DFT results

With HSE06 (relaxed in HSE06), we obtain for an O vacancy holding two H in amorphous In-Ga oxide (In:Ga = 2:1) (mean over sites) (remark: a learned potential made the glass; not checked against measurements; in r2SCAN it would probably ionise first at most sites) a lowest barrier for a single H hop between metal atoms, charge state 0 of 0.93 eV.
With PBEsol on HSE06 geometries, we obtain for Si on C's site next to interstitial H in 4H-SiC [P63mc] (4H polytype, charge 0, spin 1/2, on the hexagonal site of C, about Cs symmetry, nucleus: Si with 1 H at 1.84 Å, 3 C at 1.87 to 1.88 Å and 1 Si at 2.18 Å, 1.84 Å from the atom with the most spin) (remark: this charge is never the stable one; the isotropic part lacks core polarization) an isotropic hyperfine interaction with the ²⁹Si nucleus of -103 MHz and an axial component b of the ²⁹Si hyperfine tensor (A∥ = a + 2b) of -8.81 MHz.
Calculations on an isolated neutral Ru–Ir atom pair (lowest-energy state found, with respect to the isolated atoms) with scalar-relativistic CCSD(T) (remark: not checked against measurements; lacks spin-orbit coupling, which matters here) yield an energy relative to the separated atoms at R = 1.8 Å of 0.029 eV.
With RPBE//r2SCAN+rVV10, we obtain for the reaction Ga* + 3 HCl(g) + NH3(g) → Ga vacancy holding 3 H + GaCl3(NH3)(g) at a top Ga atom (originally bonded to 3 O) on bare (010) face of beta-phase Ga2O3 (periodic surface cell, 1.37 nm² in area) (remark: not checked against measurements; the surface is metastable, as it has a lower form) a net reaction energy per atom removed of -4.98 eV.
With ωB97M-V//ωB97X-D3(BJ), we obtain for loss of Cl⁺ from gas-phase GaCl3(OH2)⁺ leaving neutral GaCl2(OH2) (remark: not checked against measurements) a dissociation energy at 0 K of 6.85 eV.
With r2SCAN+rVV10, we obtain for tetragonal (P42/nmc) HfO2 with Ca on 6.25% of the cation sites and compensating vacancies on 3.12% of the O sites (clamped to the polar phase's (001) plane at -2% biaxial strain, in its own lowest orientation, one quasi-random Hf30Ca2O62 cell) (remark: the tetragonal cell is distorted, and is tetragonal only on average) a V per cation of 32.52 Å³ and an average in-plane stress (positive = tensile, negative = compressive) of -8.1 GPa.
With LC-ωPBE-D3(BJ)/SMD//B3LYP-D4 with no outer waters, we obtain for the aqueous equilibrium [Ga(H2O)6]³⁺ + C3H6NO3⁻ ⇌ [Ga(C3H6NO3)(H2O)4]²⁺ + 2 H2O (ligand, in any protonation state: L-serinate) (remark: the same calculation in ωB97M-V/SMD missed its lab check; the method's mean absolute error on like measurements is 8.8 log units) a log stability constant (log₁₀ K) at 25 °C of 23.6.
With r²SCAN, we obtain for hexagonal Ru [No. 194] ([1-100] shear on (0001) at fixed hydrostatic p = 4 GPa, other σij relaxed, σ and ε taken with respect to the unsheared state at p) a lowest vibrational frequency of a small supercell strained 12.2% in shear (rigid translations removed, imaginary shown as negative) of 2.86 THz.
Calculations on the dissociation of an isolated SiF3 molecule into SiF2 and F⁻ upon capture of a free electron with ωB97M-V//ωB97X-D3(BJ) (remark: not checked against measurements) yield a 0 K thermochemical threshold energy of 0.94 eV.
Calculations on the gas-phase dissociative ionization e⁻ + SiMe(NHMe) → SiMe⁺ + NHMe + 2 e⁻ with PBE0-D3(BJ)//ωB97X-D3(BJ) (remark: not checked against measurements) yield a 0 K thermochemical threshold energy of 11.25 eV.
With optB88-vdW//r2SCAN+rVV10, we obtain for the reaction Zr(NMe2)4 → Zr(NMe2)3* + NMe2* (Zr(NMe2)4 = tetrakis(dimethylamido)zirconium) at a full inhibitor layer of acetylacetone (enol) (bound by Hacac → C5H7O2* + ½ H2; 2.7 per nm²) on bare W(110) surface (1.48 nm² of surface per supercell) (remark: not checked against measurements; from a constrained structure, not a true saddle; the inhibitors move aside, over an unknown barrier) a transition-state energy relative to the separated reactants of 1.41 eV, an Ea from the adsorbed state of 2.35 eV and a shift of the transition-state energy by the inhibitor, inhibited less uninhibited surface, each at its best site of 4.53 eV.
Calculations on the gas-phase ion-pair formation e⁻ + GeHF2Cl → GeF2Cl⁺ + H⁻ + e⁻ with r2SCAN-D4//ωB97X-D3(BJ) (remark: not checked against measurements) yield a 0 K thermochemical threshold energy of 12.18 eV.
With r2SCAN-D4//PBE0-D3(BJ), we obtain for the gas-phase reaction InH2(NEt2) → InH2 + NEt2 (remark: not checked against measurements) a bond dissociation enthalpy at 298 K of 237.9 kJ mol⁻¹.
With r2SCAN+rVV10, we obtain for a surface Ge atom (bonded to 3 Si, and to Al of the adsorbate; 0.3 Å below the adsorbate-free surface's top heavy atom) beside reacted AlMe3 (split into C2H6Al (on Ge and Si) and CH3 (on Si)) on clean p(2×2)-reconstructed Si0.5Ge0.5(100) surface with asymmetric dimers (adsorbate coverage of 0.82 per nm²) (remark: one random arrangement of the alloy; other products may be lower) a min. Ge-Si bond distance of 2.42 Å, a distance from Ge to its farthest bonded Si neighbor of 2.57 Å and a substrate–adsorbate bond distance d(Ge–Al) of 2.40 Å.
Calculations on an interstitial C atom neighboring a substitutional B impurity in Si (charge 0, C2v symmetry, atom: the defect's C, with 1 B and 2 Si as neighbours) with r²SCAN yield an ωE (stiffest axis, all other atoms clamped) of 868 cm⁻¹, an Einstein-oscillator wavenumber ν̃_E for one atom vibrating along its second-stiffest axis in an otherwise rigid lattice of 718 cm⁻¹ and a single-atom vibrational frequency in the softest direction with all other atoms frozen of 322 cm⁻¹.
Calculations on WCl5 adsorbed on bare Cu(111) surface (0.88 nm² of surface per supercell) with r2SCAN+rVV10 yield an adsorption-induced dipole moment per cell, positive if its positive end points away from the surface of -0.36 e Å, a change in work function upon adsorption of 0.78 eV, a ΔE_ZPE of adsorption of 0.00 eV and a harmonic-limit adsorption entropy at 250 °C, 1 bar of -187 J/(mol K).